DFT results

When cubic Ga₁₂PdLu₄ (space group Im-3m, #229) is calculated with r2SCAN, the N_5d(EF) of Lu in states/(eV·Lu atom) is 0.17, the N_4f(EF) of Lu in states/(eV·Lu atom) is 0.002, the N_4d(EF) of Pd in states/(eV·Pd atom) is 0.063, the N_4s(EF) of Ga in states/(eV·Ga atom) is 0.046 and the N_4p(EF) of Ga in states/(eV·Ga atom) is 0.10.
When hexagonal Sn₆V₆Gd (space group P6/mmm, #191) is calculated with r2SCAN, the calculated Eg^SOC is 0.00 eV.
When rhombohedral TiMgBi₂O₆ (space group R3, #146) is calculated with r2SCAN, the electron effective mass m* is 1.30 m_0.
When tetragonal Tl₅AtF₈ (space group I-4, #82) is calculated with r2SCAN, the V/N is 21.5 Å³/atom.